First-principles data

tetragonal Cs2SnCl4I2 (space group I4/mmm)
functional: PBEsol+D3(BJ)-ATM
remark: doubtful
static dielectric constant κ: 7.6

hexagonal lutetium copper oxide (LuCuO2) (space group P63/mmc)
functional: r2SCAN+D3(BJ)
static dielectric constant κ: 10.3